## C18H38N4O8 (P-1)
r2SCAN+rVV10 results
average electron effective mass: 5.70 m0

## calcium tin selenide (Ca$_3$SnSe$_4$) (#123)
r2SCAN+rVV10 results
average electron effective mass: 0.14 m0

## strontium yttrium chromium oxide (Sr$_3$YCr$_2$O$_8$) (#1)
r2SCAN+U results
average electron effective mass: 2.70 m0

## Al2Te3 (Cc)
r2SCAN+rVV10 results
average electron effective mass: 0.41 m0

## LaY$_3$(BO$_3$)$_4$ (#155)
r2SCAN results
average electron effective mass: 31.00 m0

## Cu$_3$(PO$_4$)$_2$·H$_2$O (#15)
r2SCAN results
average electron effective mass: 21.00 m0

## strontium neodymium copper sulfide (SrNdCuS$_3$) (#62)
r2SCAN results
average electron effective mass: 0.65 m0

## NH$_2$TeF$_5$ (#4)
r2SCAN+rVV10 results
average electron effective mass: 0.91 m0